ordered Ga0.75Al0.25Sb (No. 160), +3.38% shear strain between [0001] and [1-100]
functional: SevenNet-l3i5 (machine-learned potential)
strain energy: 1.621 meV per atom
τ_shear: 0.518 GPa